Computed values

At the PET-MAD-S 1.6 (machine-learned potential) level, WO3 [Pm-3m] shows a shear modulus (Hill average) of 117.5 GPa, a Young's modulus (Hill average) of 299.2 GPa, an elastic constant C11 of 572.3 GPa, an elastic constant C12 of 43.14 GPa and an elastic constant C44 of 63.45 GPa.